| Compound | Symmetry | System | Theory | V_O formation energy (RPA-corrected) [eV] |
|---|---|---|---|---|
| BaAg2O2 | I41/amd | neutral O vacancy | r2SCAN with the RPA's correction | 3.02 |
| Ca₃PbTi₄O₁₂ | Pm | neutral O vacancy defect (Vac_{O}) | r2SCAN with the RPA's correction | 5.41 |
| YO | R-3m | neutral O vacancy | r2SCAN with the RPA's correction | 6.76 |
| zircon-type ScVO4 | I41/amd | neutral O vacancy | r2SCAN with the RPA's correction | 5.19 |
| Cd3SiO5 | P4/nmm | neutral O vacancy | r2SCAN with the RPA's correction | 3.11 |
| scheelite zirconium germanate | - | neutral O vacancy defect (Vac_{O}) | r2SCAN with the RPA's correction | 4.52 |
| Ni2FeO4 | Fd-3m | neutral O vacancy | r2SCAN with the RPA's correction | 2.69 |
| m-hafnium oxide | - | neutral O vacancy defect (Vac_{O}) | r2SCAN with the RPA's correction | 6.92 |
| HfB2O5 | P21/c | neutral O vacancy | r2SCAN with the RPA's correction | 6.63 |
| K2NiF4-type Ba2RuO4 | I4/mmm | neutral O vacancy | r2SCAN with the RPA's correction | 3.78 |
| MgMnAlO₄ | Imma | neutral O vacancy defect (Vac_{O}) | r2SCAN with the RPA's correction | 4.79 |
| Cu2O | Pn-3m | neutral O vacancy | r2SCAN with the RPA's correction | 2.49 |
| zinc-blende CoO | F-43m | neutral O vacancy | r2SCAN with the RPA's correction | 3.81 |
| Ruddlesden-Popper strontium orthotitanate | - | neutral O vacancy defect (Vac_{O}) | r2SCAN with the RPA's correction | 5.58 |
| CsSbTeO₆ | Imma | neutral O vacancy defect (Vac_{O}) | r2SCAN with the RPA's correction | 2.81 |
| minrecordite CaZn(CO₃)₂ | - | neutral O vacancy defect (Vac_{O}) | r2SCAN with the RPA's correction | 4.76 |